According to r2SCAN+rVV10, C13H16BF2NO3 (P1) has a volume of 9 Å³/atom.
According to r2SCAN+rVV10, LiCaBi (P-62m) has an average QTAIM atomic volume of Li of 4.2 Å3, an average QTAIM atomic volume of Ca of 15.9 Å3 and an average QTAIM atomic volume of Bi of 58.3 Å3.
According to r2SCAN, Ag₂S₂O₇ (P1̄) has a modulus of rigidity of 10.6 GPa, a Young modulus of 29.4 GPa, a Poisson's coefficient ν of 0.38, a ρ of 4.56 g/cm3, a bulk modulus of 37.6 GPa and a universal elastic anisotropy (A_U) of 2.5.
According to r2SCAN+rVV10, AuYCsTe₃ (Cmcm) has an Im ε_inter at ħω = 0.5 eV of 17, an Im ε_inter at ħω = 0.75 eV of 8.2, an Im ε_inter at ħω = 1 eV of 4.2, an Im ε_inter at ħω = 1.25 eV of 3.8, an Im ε_inter at ħω = 1.5 eV of 1.6 and an Im ε_inter at ħω = 2 eV of 1.3.
According to r2SCAN, SnAlAg₆ (P4/mmm) has an elastic constant C11 of 114 GPa, an elastic constant C12 of 90.8 GPa, an elastic constant C13 of 86.9 GPa, an elastic constant C33 of 113 GPa, an elastic constant C44 of 38.0 GPa and an elastic constant C66 of 43.7 GPa.
At the r2SCAN level, Y6TeSe2S3 (C2/m) shows a ΔE_f of -2.1 eV atom⁻¹.
At the r2SCAN level, Zn₄AuCu₄ (I4/mmm) shows a computed energy gap of 0.0 eV.
According to r2SCAN, Co₃Sc₂Si (R3̄m) has a magnetic polarization J of 0.37 T and a DOS spin polarization at E_F of -6 %.
According to r2SCAN, PaAgS₃ (Pmc2₁) has an average QTAIM atomic volume of Ag of 20.6 Å3, an average QTAIM atomic volume of Pa of 18.6 Å3 and an average QTAIM atomic volume of S of 23.5 Å3.
According to r2SCAN+U, MnZnMg₁₄O₁₆ (Pmmm) has a distance to the convex hull of 13 meV/atom and a ρ of 3.93 g/cm3.
According to r2SCAN+rVV10, Pa₂Tl₃LiTe₆ (C2/m) has a distance to the convex hull of 5 meV/atom, a cohesion energy of 3.94 eV atom⁻¹, a ρ of 7.41 g/cm3 and a SOC-corrected formation energy of -0.787 eV atom⁻¹.
At the r2SCAN+U level, BaMg30NiO32 (P4/mmm) shows an electron effective mass m_n* (density of states) of 14 mₑ, an effective density of states at the conduction band edge at 300 K of 1.3e+21 per cm³, a gap to the next-higher conduction band in the same spin channel of 0.28 eV, a hole mass of 5.7 mₑ, a hole DOS effective mass of 8.0 mₑ and an effective valence band density of states (300 K) of 5.6e+20 per cm³.